Computed values

According to MACE-MPA-0+D3(BJ) (machine-learned potential), rutile GeO$_2$ [P4$_2$/mnm, tetragonal] has a total energy with respect to the P6222 structure of -139.9 meV/atom.

According to PBEsol, SiSe2 [P3121] has a total energy with respect to the P6222 structure of -136.8 meV/atom.

According to LDA, anatase-type SnO$_2$ [I4$_1$/amd, tetragonal] has a total energy with respect to the P6222 structure of -519.9 meV/atom.

At the MACE-MPA-0 (machine-learned potential) level, stishovite (SiO2) [P42/mnm] shows a total energy with respect to the P6222 structure of 193.6 meV/atom.